When In diffusion along the Σ5 (310)[001] symmetric tilt grain boundary in fcc Rh is calculated with DFT-PBEsol (remark: the same calculation in r2SCAN missed its lab check), the Em of the substitutional In–Rh vacancy pair along [001] is 1.72 eV and the Em of the substitutional In–Rh vacancy pair along [1-30] is 1.65 eV.